Simulation summary

formula  system  theory  remark  Fermi-referenced O 1s XPS binding energy calibrated to a single measured peak [eV]
clean (110) surface of tungsten  O atom (bonded to C, and to 2 W of the surface; one of 2 alike) of intact adsorbed tricarbonyl(2,3-dimethylbutadiene)ruthenium, coverage 0.88 per nm²  r²SCAN ΔSCF on r²SCAN+rVV10 geometries  its lab check passed, but had no case like this; at best metastable, as a reacted form is lower  531.38